Simulation summary

amorphous InGaZnO4 (cooled at 270 K/ps), Zn atom (bonded to 4 O; 2.56 Å from the defect) at interstitial H (charge -1; as a hydroxyl; nearest metals Zn at 2.6 Å, Zn at 2.7 Å, Zn at 2.8 Å, In at 2.9 Å and In at 3.3 Å) by HSE06 on r²SCAN geometries (remark: such values missed their lab check; a learned potential made the glass; metals trap two of the electrons, and in HSE06 such forms are almost never as stable as charge +1; includes a lasting rearrangement of the glass) -> quadrupole coupling C_Q of ⁶⁷Zn 33.5 MHz
amorphous phase of In-Ga-Zn-O with 4:2:3 cation stoichiometry, Zn atom (bonded to 4 O at 1.91 to 2.04 Å), quenched, defect-free, sample ID 5 by LAK on r²SCAN geometries (remark: such values missed their lab check; a learned potential made the glass) -> quadrupole coupling C_Q of ⁶⁷Zn -18.8 MHz
amorphous phase of In-Ga-Zn-O with 2:1:2 cation stoichiometry, Zn atom (bonded to 5 O; 2.63 Å from the defect) at interstitial H (charge -1; as a hydroxyl; nearest metals Zn at 2.5 Å, In at 2.6 Å, Ga at 2.6 Å, Zn at 2.6 Å and Zn at 2.7 Å) by LAK on r²SCAN geometries (remark: such values missed their lab check; a learned potential made the glass; it may ionize in a larger cell; metals trap two of the electrons, and in HSE06 such forms are almost never as stable as charge +1; the sign means little, as η is near 1) -> quadrupole coupling C_Q of ⁶⁷Zn 18.3 MHz
amorphous phase of In-Ga-Zn-O with 1:1:2 cation stoichiometry, Zn atom (bonded to 4 O; 3.07 Å from the defect) at an O vacancy holding two H (charge 0; as two H on metals; the missing O was bonded to 2 In and 2 Zn; nearest metals Zn at 2.1 Å, Zn at 2.2 Å, In at 2.2 Å, In at 2.5 Å and Zn at 3.5 Å) by r2SCAN meta-GGA (remark: such values missed their lab check; a learned potential made the glass) -> quadrupole coupling C_Q of ⁶⁷Zn 26.3 MHz, field-gradient asymmetry η 0.72
amorphous In-Zn-O with In:Zn = 1:1, Zn atom (bonded to 4 O; 3.53 Å from the defect) at interstitial H (charge -1; as H on metal; nearest metals Zn at 1.7 Å, In at 1.9 Å, Zn at 2.5 Å, Zn at 3.2 Å and In at 3.3 Å) by LAK on r²SCAN geometries (remark: such values missed their lab check; a learned potential made the glass; usually not the lowest form at this charge) -> quadrupole coupling C_Q of ⁶⁷Zn -22.7 MHz
amorphous phase of In-Ga-Zn-O with 5:1:3 cation stoichiometry, Zn atom (bonded to 4 O at 1.96 to 2.13 Å), quenched, defect-free, sample ID 1 by r²SCAN with semicore states (remark: such values missed their lab check; a learned potential made the glass; the sign means little, as η is near 1) -> quadrupole coupling C_Q of ⁶⁷Zn 16.2 MHz
amorphous In-Ga-Zn oxide (In:Ga:Zn = 3:1:2), Zn atom (bonded to 3 O at 1.86 to 1.96 Å), defect-free, quenched sample 7 by r²SCAN with semicore states (remark: such values missed their lab check; a learned potential made the glass) -> quadrupole coupling C_Q of ⁶⁷Zn 50.5 MHz
amorphous In-Ga-Zn oxide (In:Ga:Zn = 1:3:2), Zn atom (bonded to 4 O at 1.91 to 2.02 Å), defect-free, quenched sample 4 by r²SCAN with semicore states (remark: such values missed their lab check; a learned potential made the glass) -> quadrupole coupling C_Q of ⁶⁷Zn -21.5 MHz
amorphous phase of In-Ga-Zn-O with 2:2:1 cation stoichiometry, Zn atom (bonded to 4 O; 2.44 Å from the defect) at interstitial H (charge -1; as a hydroxyl; nearest metals Ga at 2.4 Å, Zn at 2.4 Å, Ga at 2.6 Å, In at 2.8 Å and Zn at 2.9 Å) by LAK on r²SCAN geometries (remark: such values missed their lab check; a learned potential made the glass; it may ionize in a larger cell; metals trap two of the electrons, and in HSE06 such forms are almost never as stable as charge +1) -> quadrupole coupling C_Q of ⁶⁷Zn 18.6 MHz
amorphous phase of In-Ga-Zn-O with 1:1:4 cation stoichiometry, Zn atom (bonded to 4 O; 2.20 Å from the defect) at interstitial H (charge -1; as a hydroxyl; nearest metals Zn at 2.2 Å, Zn at 2.3 Å, In at 2.5 Å, Zn at 2.7 Å and Zn at 2.9 Å) by HSE06 on r²SCAN geometries (remark: such values missed their lab check; a learned potential made the glass; metals trap two of the electrons, and in HSE06 such forms are almost never as stable as charge +1; includes a lasting rearrangement of the glass) -> quadrupole coupling C_Q of ⁶⁷Zn -23.4 MHz
amorphous In-Zn-O with In:Zn = 1:5, Zn atom (bonded to 3 O and 1 H; to 4 O without the defect; 1.72 Å from the defect) at an O vacancy holding one H (charge +1; as H on metal; the missing O was bonded to 4 Zn; nearest metals Zn at 1.9 Å, Zn at 2.0 Å, Zn at 2.0 Å, Zn at 2.8 Å and Zn at 3.1 Å) by HSE06 on r²SCAN geometries (remark: such values missed their lab check; a learned potential made the glass) -> quadrupole coupling C_Q of ⁶⁷Zn 14.4 MHz
amorphous Ga-Zn-O with Ga:Zn = 1:2, Zn atom (bonded to 4 O at 1.94 to 1.98 Å), quenched, defect-free, sample ID 2 by HSE06 on r²SCAN geometries (remark: such values missed their lab check; a learned potential made the glass) -> quadrupole coupling C_Q of ⁶⁷Zn -23.6 MHz
amorphous phase of In-Ga-Zn-O with 4:1:1 cation stoichiometry, Zn atom (bonded to 4 O; 3.16 Å from the defect) at interstitial H (charge -1; as H on metal; nearest metals In at 1.9 Å, In at 2.2 Å, In at 2.5 Å, In at 2.6 Å and Zn at 3.2 Å) by r2SCAN meta-GGA (remark: such values missed their lab check; a learned potential made the glass; usually not the lowest form at this charge; includes a lasting rearrangement of the glass) -> quadrupole coupling C_Q of ⁶⁷Zn 7.7 MHz, field-gradient asymmetry η 0.84
amorphous In-Zn oxide (In:Zn = 1:3), Zn atom (bonded to 4 O; to 5 O without the defect; 2.59 Å from the defect) at an O vacancy (charge 0; the missing O was bonded to 2 In and 2 Zn; nearest metals Zn at 1.5 Å, In at 1.9 Å, In at 2.4 Å, Zn at 2.6 Å and Zn at 3.0 Å) by r2SCAN meta-GGA (remark: such values missed their lab check; a learned potential made the glass; it may ionize in a larger cell; includes a lasting rearrangement of the glass) -> quadrupole coupling C_Q of ⁶⁷Zn 21.9 MHz, field-gradient asymmetry η 0.16
amorphous Ga-Zn-O with Ga:Zn = 5:1, Zn atom (bonded to 4 O; to 5 O without the defect; 3.80 Å from the defect) at an O vacancy (charge 0; the missing O was bonded to 3 Ga; nearest metals Ga at 1.6 Å, Ga at 1.6 Å, Ga at 2.3 Å, Ga at 3.3 Å and Ga at 3.7 Å) by LAK on r²SCAN geometries (remark: such values missed their lab check; a learned potential made the glass; the sign means little, as η is near 1) -> quadrupole coupling C_Q of ⁶⁷Zn 28.2 MHz
amorphous In-Zn-O with In:Zn = 5:1, Zn atom (bonded to 4 O; 3.66 Å from the defect) at an O vacancy holding two H (charge 0; as two H on metals; the missing O was bonded to 4 In and 1 Zn; nearest metals Zn at 1.7 Å, In at 2.4 Å, In at 2.6 Å, In at 2.7 Å and In at 2.7 Å) by LAK on r²SCAN geometries (remark: such values missed their lab check; a learned potential made the glass) -> quadrupole coupling C_Q of ⁶⁷Zn 19.6 MHz